DFT (PBE) gives GaSbSTe₂ in Imm2, No. 44 an electronic DOS in a window of about ±0.4 eV centered on the Fermi energy of 0.348 states/eV per atom.

r2SCAN meta-GGA predicts that Sn2Te2SSe in Cm has an electronic DOS in a window of about ±0.4 eV centered on the Fermi energy of 0.313 states/eV per atom.